Task: estimate the r2SCAN+rVV10 result for the band of the O-H stretch of weakly hydrogen-bonded OH bonded to Si (the lower in wavenumber of 2 such; one mode per cell) at the reacting site after the step O-Ru(C5H5)* + HCOOH → O-Ru(O2CH)* + CpH (earlier: RuCp2 binds at O-H and loses Cp as CpH) on α-cristobalite SiO2(101) with a single-silanol density of 4.9 nm⁻² (1.6 nm² cell) (remark: the product may have lower forms).
Answer: bond length averaged over the stretching bonds 0.968 Å, longitudinal interatomic force constant (Cartesian IFC) of the bond 47.1 eV/Å² and H···O H-bond distance 2.23 Å

Q: What does GGA-PBEsol give for the band of the antisymmetric N-H stretch of weakly hydrogen-bonded NH2 bonded to Hf and Si (the higher in wavenumber of 2 such; one mode per cell) at the reacting site after the step N-H* + N-Hf(NH2)3* → (N)2Hf(NH2)2* + NH3 (earlier: HfCl4 binds at N-H and loses Cl as HCl, then NH3 replaces the grafted group's Cl with NH2, releasing HCl (three times)) on β-Si3N4(0001) with 6.0 NH2 and 6.0 NH per nm² (1.5 nm² cell) (remark: the product may have lower forms)?
A: The bond length averaged over the stretching bonds is 1.024 Å.

Task: estimate the rev-vdW-DF2 result for the band of the Si-N stretch of NH2 bonded to Si (one mode per cell) at the reacting site after the step NH3(g) → NH2* + H* (at two bonded surface atoms (bare Si and bare Si)) on otherwise H-covered Si(110) (1.3 nm² cell) (remark: the product may have lower forms).
Answer: bond length averaged over the stretching bonds 1.743 Å

Q: What does GGA-PBEsol give for the band of the W-F stretch of F bonded to Ru and W (mixed with the skeletal bend at W bonded to five F and three Ru; the lower in wavenumber of 2 such; one mode per cell) at the reacting site after the step WF6 → WF5* + F* on pristine Ru(0001) (1.0 nm² cell) (remark: the product may have lower forms)?
A: The bond length averaged over the stretching bonds is 2.026 Å.

Q: What does rev-vdW-DF2 give for the band of the O-H stretch of OH bonded to two Hf (one mode per cell) at the reacting site before the step O-H* + SiMe3(NMe2) → O-SiMe3* + HNMe2 on amorphous HfO2 with 6.7 OH per nm² (1.2 nm² cell) (remark: one small patch, and a learned potential made the glass)?
A: The bond length averaged over the stretching bonds is 0.969 Å.